First-principles data

formula & theory & trap depth of the first electron [eV] & optical trap depth of the first electron [eV] & effective electron correlation energy U [eV] & BE [eV] \\
\hline
isolated Sn center in polar HfO2:Sn for Δμ(O) = −2 eV & r²SCAN (Freysoldt) & 0.781 & 2.03 & -0.317 & 0.000 \\